Simulation summary

We ran rev-vdW-DF2 on InCl3 adsorbate on a clean CoSi2(111) substrate ending in a Si/Co/Si trilayer (not dissociated, surface concentration 0.91E14 cm-2) (remark: at best metastable, as a reacted form is lower in r2SCAN+rVV10) and found that its shortest In(adsorbate)-Co(surface) bond length is 2.52 Å.